Simulation summary

[r²SCAN+rVV10//rev-vdW-DF2] CH₃CH₂CH₃ adsorbed on the Ru(101̄5) surface (remark: the same calculation in rev-vdW-DF2 missed its lab check): adsorption energy (negative if bound) = -0.92 eV, formation energy (against CH4(g) and H2(g)) = 0.59 eV
[rev-vdW-DF2//r²SCAN+rVV10] SnCl₄/a-SiO₂ with 4.1 surface OH groups per nm², molecular adsorbate, areal density 0.69 nm⁻² (remark: the same calculation in r2SCAN+rVV10 missed its lab check; one small patch, and a learned potential made the glass; the surface is metastable, as it has a lower form): adsorption energy (negative if bound) = -0.60 eV
[rev-vdW-DF2] Ir(MeCp)(cod) adsorbed on Ir(111) precovered with 0.6 (MeCp) per nm², 1.61 nm² cell, cod: 1,5-cyclooctadiene (remark: this method missed its lab check on clean surfaces): adsorption energy (negative if bound) = -1.16 eV
[ωB97M-V//r²SCAN+rVV10] Zr(NEtMe)4 adsorbed on Si(111), with one H on each top Si atom, coverage 0.65 per nm², intact (remark: not checked against measurements): adsorption energy (negative if bound) = -0.79 eV
[RPBE-D3//r²SCAN+rVV10] SO₂/m-HfO₂(1̄11) adsorption system, fluorinated surface with 18.3 fluorine atoms/nm², molecular adsorbate, areal density 0.76 nm⁻² (remark: not checked against measurements; the surface is metastable, as it has a lower form; a bond of the surface opens): adsorption energy (negative if bound) = -0.25 eV
[vdW-DF2] TiCl₄ adsorbed on the bare (111) facet of Al, molecular adsorbate, areal density 0.91 nm⁻² (remark: the same calculation in r2SCAN+rVV10 missed its lab check): adsorption energy (negative if bound) = -0.75 eV
[r²SCAN+rVV10//rev-vdW-DF2] W((CH3)3CN)2(N(CH3)2)2 adsorbed on Si-terminated tetragonal WSi2(112) (remark: the same calculation in rev-vdW-DF2 missed its lab check): adsorption energy (negative if bound) = -3.22 eV, formation energy (against W(s), CH4(g), NH3(g) and H2(g)) = 8.39 eV
[RPBE-D3//r²SCAN+rVV10] N₂ adsorbed on a freestanding MoS₂ monolayer with one S vacancy per 16 top-layer S sites, molecular adsorbate, areal density 0.72 nm⁻² (remark: not checked against measurements): adsorption energy (negative if bound) = -0.16 eV
[rev-vdW-DF2] Ru(EtCp)2 adsorbed on bare RuO2(110), molecular adsorbate, areal density 0.85 nm⁻² (remark: the same calculation in r2SCAN+rVV10 missed its lab check): adsorption energy (negative if bound) = -1.61 eV
[ωB97M-V//r²SCAN+rVV10] EtOH adsorbed on fluorinated β-Ga2O3(010), with 2.9 terminal F and 8.7 bridging F per nm², coverage 0.73 per nm², intact (remark: not checked against measurements; the surface is metastable, as it has a lower form): adsorption energy (negative if bound) = -1.88 eV
[rev-vdW-DF2] adsorbed Al(CH₃)₃ on a NiAl(110) surface terminated by aluminum and nickel and already carrying 2.4 acetylacetonate ligands per square nanometer, 1.64 nm² cell, acac: acetylacetonate (remark: this method missed its lab check on clean surfaces): adsorption energy (negative if bound) = -0.56 eV
[RPA+rSE@PBEsol//r²SCAN+rVV10] amorphous Si₃N₄ with 4.3 F and 4.3 NH per nm², with adsorbed HCl, molecular adsorbate, areal density 0.86 nm⁻² (remark: not checked against measurements; one small patch, and a learned potential made the glass; the surface is metastable, as it has a lower form): adsorption energy (negative if bound) = -0.36 eV
[rev-vdW-DF2//r²SCAN+rVV10] atomic H adsorbed on amorphous Al2O3 with 7.2 OH per nm², coverage 0.90 per nm² (remark: not checked against measurements; a self-trapped state could be lower; one small patch, and a learned potential made the glass; the surface is metastable, as it has a lower form; a bond of the surface opens): adsorption energy (negative if bound) = -0.55 eV, adsorption energy (against half a free H2 molecule) = 1.88 eV
[optB88-vdW//rev-vdW-DF2] HCN adsorbed on Al-terminated θ-CuAl2(001) (remark: the same calculation in rev-vdW-DF2 missed its lab check; the surface itself rearranges): adsorption energy (negative if bound) = -1.85 eV, formation energy (against CH4(g), NH3(g) and H2(g)) = 1.25 eV
[rev-vdW-DF2] Si2H6 adsorbed on Si-terminated C54-TiSi2(111) precovered with 8.8 Br per nm², 1.36 nm² cell (remark: this method missed its lab check on clean surfaces; the surface itself rearranges; the layer has a lower arrangement that the search missed; may include a further rebuilding of the surface; the layer is metastable): adsorption energy (negative if bound) = -0.32 eV
[rev-vdW-DF2] hexafluoroacetylacetone (enol) adsorbed on bare RuAl(110), molecular adsorbate, areal density 1.00 nm⁻² (remark: the same calculation in r2SCAN+rVV10 missed its lab check): adsorption energy (negative if bound) = -2.21 eV
[RPBE-D3//r²SCAN+rVV10] PhSH adsorbed on bare monoclinic WO3(001), molecular adsorbate, areal density 0.92 nm⁻² (remark: not checked against measurements): adsorption energy (negative if bound) = -0.90 eV
[r²SCAN+rVV10//rev-vdW-DF2] SiO* on Si-terminated PtSi(011) (setting with b < a < c) (remark: the same calculation in rev-vdW-DF2 missed its lab check): adsorption energy (negative if bound) = -2.98 eV, formation energy (against H2O(g), SiH4(g) and H2(g)) = -1.22 eV
[RPBE-D3//r²SCAN+rVV10] atomic Cl adsorbed on Ge(100)-(2×1), with one H on each dimer atom, coverage 0.78 per nm² (remark: not checked against measurements; a self-trapped state could be lower; the gap nearly closes, so it's sensitive to the cell and method): adsorption energy (negative if bound) = -1.84 eV, adsorption energy (against half a free Cl2 molecule) = -0.54 eV
[r²SCAN+rVV10] atomic Cl/Co(0001), clean surface, coverage of 1.19 nm⁻² (remark: this method missed its lab check): adsorption energy (negative if bound) = -4.00 eV, adsorption energy (against half a free Cl2 molecule) = -2.69 eV
[ωB97M-V//r²SCAN+rVV10] HCl over fluorinated rutile TiO₂(110) bearing F at 5.2 nm⁻² in terminal and 5.2 nm⁻² in bridging sites, molecular adsorbate, areal density 0.87 nm⁻² (remark: not checked against measurements; depends on the slab's thickness; the surface is metastable, as it has a lower form): adsorption energy (negative if bound) = -0.21 eV
[r²SCAN+rVV10//rev-vdW-DF2] CH₃CCH adsorbate on the Si termination of hexagonal MoSi₂(101̄1) (remark: the same calculation in rev-vdW-DF2 missed its lab check): adsorption energy (negative if bound) = -2.85 eV, formation energy (against CH4(g) and H2(g)) = 2.46 eV
[RPBE//rev-vdW-DF2] SiH₄* on Cl-precovered Rh(111), 6.0 Cl nm⁻², A = 1.01 nm² (remark: the same calculation in rev-vdW-DF2 missed its lab check on clean surfaces; a pose with a barely broken bond is lower; an adsorbed state may be short-lived; it may split as it lands): adsorption energy (negative if bound) = -0.53 eV
[RPBE-D3//r²SCAN+rVV10] EtSH adsorbed on a free monolayer of WS2, molecular adsorbate, areal density 0.72 nm⁻² (remark: not checked against measurements): adsorption energy (negative if bound) = -0.39 eV